Calculated properties

With LAK on r²SCAN geometries, we obtain for an O atom (neighbours Ga at 1.95 Å (which has 5 O), Zn at 2.01 Å (5 O), Zn at 2.06 Å (3 O), Zn at 2.07 Å (4 O), In at 2.42 Å (6 O); 2.46 Å from the defect) at an O vacancy holding two H (charge +1; as two H on metals; the missing O was bonded to 1 Ga and 3 Zn; nearest metals Zn at 1.8 Å, Zn at 1.9 Å, Zn at 2.6 Å, Ga at 3.1 Å and In at 3.4 Å) in amorphous InGaZnO4 (remark: a learned potential made the glass; the structure isn't a minimum in HSE06; this form is never the stable one in HSE06) an isotropic hyperfine interaction constant of the ¹⁷O nucleus of -37.3 MHz, a principal ¹⁷O HFCC (smallest in magnitude) of -17.1 MHz, a ¹⁷O HFC tensor principal value of intermediate magnitude of -17.5 MHz and a principal ¹⁷O HFCC (largest in magnitude) of -77.2 MHz.